Calculated properties

Crystal & Space group & System & Functional & Remark & Result \\
\hline
Li6AgPdGa4Al6 & P-62m & - & optB88-vdW & doubtful: it includes the strain energy of another functional's geometry & enthalpy of formation -0.34 eV atom⁻¹ \\
Mg3Sc4Hf & P4/mmm & (110) surface, 6.8 Å film & r2SCAN+SOC & - & WF 3.34 eV \\
IrAl2 & Cmcm & (001) surface, 12.4 Å film & DFT-PBEsol & - & WF 4.27 eV \\
Sc2ZrAl6 & P6/mmm, hexagonal & (10-10) slab, 6.6 Å thin film & hybrid DFT (HSE06) & doubtful: it includes the strain energy of another functional's geometry & surface formation energy 1.36 J/m^2 \\